According to GGA-PBEsol, Ga2Al3PAs4 (I-4m2) has a heat of formation of -0.4 eV/atom.